{"formula": "Mo", "sg": "Im-3m", "case": "Cu-Cl pair (Cu on Mo's site and Cl on Mo's site), 108-site supercell", "xc": "r2SCAN meta-GGA", "remark": "not checked against measurements; only an order of magnitude, with no vibrational entropy", "base-10 logarithm of the mass-action constant for pair formation at 100 °C (dilute solution, concentrations per host atom)": 5.6, "base-10 logarithm of the mass-action constant for pair formation at 400 °C (dilute solution, concentrations per host atom)": 3.3}